First-principles data

formula; symmetry; case; method; theoretical band gap [eV]
ordered MgBr0.5I1.5; Pm; ε_[010] = -3%, uniaxial; rVV10; 3.08
In2GaAl2N5; Cm; -; HSE06; 2.33
BiInO3; R-3; -; GW (G₀W₀@r2SCAN); 2.63
CaAl2Te4; Cccm; -; HSE06; 2.12
YBaS2F; P4/mmm; -; GLLB-SC; 4.01
rhombohedral Ni3Se2; R32; -; HSE06; 0.00
Ta2GaTiC4; P2/m; -; HSE06; 0.00
ordered RbZnAs0.5Sb0.5; P-6m2; lattice parameters set to K2Zn2AsSb values; HSE06; 0.47